DFT results

Task: estimate the r²SCAN-L result for Zr2GaN (R3m).
Answer: density of states within about 0.4 eV of the Fermi level 0.389 states/eV per atom

Q: What does vdW-DF3-opt2 give for Au5Ag4 (I4/mmm)?
A: The density of states within about 0.4 eV of the Fermi level is 0.282 states/eV per atom.

Q: What does DFT (r2SCAN) give for Si substituting for Ga in PdGaO2 (P63/mmc) (25% Si)?
A: The density of states within about 0.4 eV of the Fermi level is 0.257 states/eV per atom.

Task: estimate the hybrid DFT (HSE06) result for Al2Mo5 (R-3m).
Answer: density of states within about 0.4 eV of the Fermi level 0.565 states/eV per atom

Task: estimate the DFT (PBEsol) result for neutral Al_Ru (next to 9 Al, 4 Cu and 1 Ru) in Al6 Cu1 Ru3 (Amm2) (30-atom simulation cell).
Answer: density of states within about 0.4 eV of the Fermi level 0.273 states/eV per atom

Task: estimate the r²SCAN+rVV10+SOC result for As_S (site 2 of 3) in Nb1 S3 Te3 W2 (Cm) (substituted fraction x = 1/9).
Answer: density of states within about 0.4 eV of the Fermi level 0.322 states/eV per atom

Q: What does hybrid DFT (HSE06) give for S1 Zr1 (P4/nmm)?
A: The density of states within about 0.4 eV of the Fermi level is 0.486 states/eV per atom.

Q: What does BEEF-vdW give for B6 Ca1 W2 (Immm)?
A: The density of states within about 0.4 eV of the Fermi level is 0.277 states/eV per atom.

Q: What does DFT (PBEsol) give for As1 Pd2 Sn1 Sr1 (P4/nmm) (remark: doubtful: it relaxed to a cell whose proportions differ from the given one's by over 8%)?
A: The density of states within about 0.4 eV of the Fermi level is 0.490 states/eV per atom.

Q: What does DFT (r2SCAN) give for neutral H_i in Al2 N1 Sc6 (Fm-3m) (36-atom simulation cell)?
A: The density of states within about 0.4 eV of the Fermi level is 0.830 states/eV per atom.

Task: estimate the DFT (PBEsol) result for La substituting for Ti in B2 TiRu (Pm-3m) (12.5% La).
Answer: density of states within about 0.4 eV of the Fermi level 0.439 states/eV per atom

Q: What does HISS give for Co3 Ge4 Hf1 Pd3 (Pm)?
A: The density of states within about 0.4 eV of the Fermi level is 0.329 states/eV per atom and the energy of mixing from Co6HfGe4 and Pd6HfGe4 in the P-6m2 structure is 93.35 meV/atom.

Q: What does MS0 give for Bi substituting for Sb in A15 V3Sb (Pm-3n) (1 in 8)?
A: The density of states within about 0.4 eV of the Fermi level is 0.606 states/eV per atom.

Q: What does mTASK give for Ga1 Ir1 Mn3 Pt11 (P4mm)?
A: The density of states within about 0.4 eV of the Fermi level is 0.613 states/eV per atom, the spin polarisation near the Fermi level is 9.15 % and the largest spin moment on one atom is 4.357 μB.

Q: What does SOGGA11 give for Nb3Ir (Pm-3n) (remark: doubtful: the average over energy may be far from the value at the Fermi level itself, and can even change the other way)?
A: The density of states within about 0.4 eV of the Fermi level is 0.744 states/eV per atom.

Task: estimate the r²SCAN+rVV10 result for Ir substituting for Co in CoSi4 (P3121) (1 in 6).
Answer: density of states within about 0.4 eV of the Fermi level 0.207 states/eV per atom